| Compound | Case | Functional | Remark | Base-10 logarithm of the forward reaction rate (s⁻¹ per vacant site) for the gaseous reactant at 1 Torr and 100 °C | Base-10 logarithm of the forward reaction rate (s⁻¹ per vacant site) for the gaseous reactant at 1 Torr and 200 °C | Base-10 logarithm of the forward reaction rate (s⁻¹ per vacant site) for the gaseous reactant at 1 Torr and 300 °C | Base-10 logarithm of the forward reaction rate (s⁻¹ per vacant site) for the gaseous reactant at 1 Torr and 400 °C | log10(k/s⁻¹) from the adsorbed state at 100 °C | log10(k/s⁻¹) from the adsorbed state at 200 °C |
|---|---|---|---|---|---|---|---|---|---|
| (101) face of α-cristobalite (SiO₂) bearing 4.9 single silanols (≡Si–OH) per square nanometre | reaction B-O-H* + InMe3 → B-O-InMe2* + CH4 (next cycle's ligand exchange; following O-H* + BCl3 → O-BCl2* + HCl and then O-BCl2* + H2O → O-BCl(OH)* + HCl and then O-BCl(OH)* + H2O → O-B(OH)2* + HCl; the grafted B is bonded to one O of the surface), 1.63 nm² cell | transition-state theory on rev-vdW-DF2//r2SCAN+rVV10 | r2SCAN+rVV10 missed its lab check on barriers | 1.3 | 0.9 | 0.7 | 0.6 | 6.1 | 7.5 |